First-principles data

compound	space group	theory	remark	In4AlPAs4–In4GaPAs4 mixing energy (R3m endmembers as reference) [meV/atom]
monoclinic In8AlGaP2As8	No. 6	vdW-DF-cx	doubtful: it includes the strain energy of another functional's geometry	0.577